{"formula": "YPtBi", "sg": "F-43m", "case": "+1% uniaxial strain along [111]", "xc": "optB88-vdW", "E_strain [meV per atom]": 0.834, "longitudinal stress in uniaxial tension (+) or compression (−) [GPa]": 1.047}
{"formula": "H2CdO2", "sg": "#164", "case": "(0001) in-plane biaxial strain of -0.5%", "xc": "LDA", "E_strain [meV per atom]": 0.236, "half-trace of the in-plane stress tensor (compression negative) [GPa]": -0.816}
{"formula": "GePb3C3Sn", "sg": "Pmm2", "case": "-1.5% uniaxial strain along [100]", "xc": "MACE-MPA-0 (machine-learned potential)", "E_strain [meV per atom]": 1.280, "longitudinal stress in uniaxial tension (+) or compression (−) [GPa]": -1.311}
{"formula": "Ti3C2", "sg": "R3m", "case": "+3% biaxial strain in the (0001) plane", "xc": "PET-OMat-S (machine-learned potential)", "E_strain [meV per atom]": 26.27, "half-trace of the in-plane stress tensor (compression negative) [GPa]": 11.11}
{"formula": "titanium", "sg": "#191", "case": "+1% [11-20] uniaxial strain, lateral dimensions fixed", "xc": "spline MEAM (force field)", "E_strain [meV per atom]": 0.927, "longitudinal stress in uniaxial tension (+) or compression (−) [GPa]": 1.700}
{"formula": "silica", "sg": "#63", "case": "(100) in-plane biaxial strain of +0.5%", "xc": "Tersoff (force field)", "E_strain [meV per atom]": 0.371, "half-trace of the in-plane stress tensor (compression negative) [GPa]": 0.596}
{"formula": "InGa3As4", "sg": "P-43m", "case": "+1.2% biaxial strain in the (001) plane", "xc": "LDA", "remark": "doubtful: it includes the strain energy of another functional's geometry", "E_strain [meV per atom]": 3.719}
{"formula": "ordered Hf0.8Zr0.2Se2", "sg": "#164", "case": "(0001) in-plane biaxial strain of +1.2%", "xc": "PBE+D3(BJ)", "E_strain [meV per atom]": 2.900, "half-trace of the in-plane stress tensor (compression negative) [GPa]": 1.615}
{"formula": "CuGaW2O8", "sg": "#3", "case": "ε_[001] = -1.2%, uniaxial", "xc": "r2SCAN", "E_strain [meV per atom]": 1.108, "longitudinal stress in uniaxial tension (+) or compression (−) [GPa]": -2.769}
{"formula": "tungsten disulfide", "sg": "#194", "case": "ε_biax = +2% in the (0001) plane, all other strains zero", "xc": "vdW-DF-cx", "E_strain [meV per atom]": 12.79, "half-trace of the in-plane stress tensor (compression negative) [GPa]": 5.579}
{"formula": "cubic cesium lead bromide", "case": "+3% [110] uniaxial strain, lateral dimensions fixed", "xc": "PET-MAD-S 1.6 (machine-learned potential)", "E_strain [meV per atom]": 3.501, "longitudinal stress in uniaxial tension (+) or compression (−) [GPa]": 0.880}
{"formula": "PtNi3Ga4", "sg": "#146", "case": "(0001) in-plane biaxial strain of +1%", "xc": "PET-MAD-S 1.6 (machine-learned potential)", "E_strain [meV per atom]": 1.719, "half-trace of the in-plane stress tensor (compression negative) [GPa]": 2.071}
{"formula": "Li2InSb", "sg": "#123", "case": "ε_biax = +2.4% in the (001) plane, all other strains zero", "xc": "PBE+D3(BJ)", "remark": "doubtful: the k-mesh, or the interpolation on it, may be too coarse", "E_strain [meV per atom]": 6.883, "half-trace of the in-plane stress tensor (compression negative) [GPa]": 2.127}
{"formula": "Sc5AlN6", "sg": "#12", "case": "ε_[100] = +0.75%, uniaxial", "xc": "r2SCAN", "E_strain [meV per atom]": 0.703, "longitudinal stress in uniaxial tension (+) or compression (−) [GPa]": 3.088}
{"formula": "h-tungsten trioxide", "sg": "#191", "case": "ε_[11-20] = -1%, uniaxial", "xc": "MACE-MPA-0 (machine-learned potential)", "E_strain [meV per atom]": 1.525, "longitudinal stress in uniaxial tension (+) or compression (−) [GPa]": -3.112}
{"formula": "ordered W0.375Mo0.625N", "sg": "#164", "case": "(0001) in-plane biaxial strain of -2%", "xc": "r2SCAN", "remark": "doubtful", "E_strain [meV per atom]": 21.02}